Simulation summary

With r2SCAN molecular dynamics, we obtain for a recoiling Si atom in Si [Fd-3m] (bonded to 4 Si, 144-atom cell at 0 K, kicked along [0.33 0.32 1], 30° from pointing at a bonded neighbour, on a line that passes 1.2 Å from the Si atom 2.0 Å ahead, one trajectory after a recoil of 24.8 eV) a PKA displacement magnitude Δr(t = 37.28 fs) of 3.31 Å, a PKA displacement magnitude Δr(t = 54.95 fs) of 3.93 Å and a PKA displacement magnitude Δr(t = 84.78 fs) of 4.19 Å.